r2SCAN+rVV10 predicts that 2D α-In2Se3-like AlGaS2Se with the bottom-to-top atomic sequence S-Al-Se-Ga-S (homogeneous switching, fixed lattice constants, start: fourfold cation beneath, sixfold above, s = all-atom path length, polar state with fourfold cation beneath) (remark: not checked against measurements) has a height of the central anion layer above the metals' mean position at s = 2.49 Å of -0.05 Å, a height of the central anion layer above the metals' mean position at s = 2.82 Å of -0.13 Å, a height of the central anion layer above the metals' mean position at s = 3.16 Å of -0.20 Å, a height of the central anion layer above the metals' mean position at s = 3.57 Å of -0.28 Å, a height of the central anion layer above the metals' mean position at s = 3.92 Å of -0.32 Å and a height of the central anion layer above the metals' mean position at s = 4.25 Å of -0.35 Å.